Formula; Space group; Case; Method; Remark; Result
h-BN-like GaN with 33.3% La substitution on the cation sublattice, layers constrained to be planar; -; in-plane cell vectors of the wurtzite phase's (0001) plane scaled by 0% biaxial strain, one special quasi-random Ga32La16N48 cell; DFT-r2SCAN; not checked against measurements; "lattice constant a 3.445 Å; unit-cell dimension along the c axis 6.048 Å"
alpha-aluminum(III) oxide; R-3c; Pb-on-Al substitution, charge +1, atom: O with 3 Al at 1.84 to 2.00 Å and 1 Pb at 2.03 Å, 2.0 Å from the defect; DFT-r2SCAN; -; "ground-state q_Bader(O) -1.45 e; shift in the QTAIM atomic charge of O from its value in the defect-free crystal 0.22 e"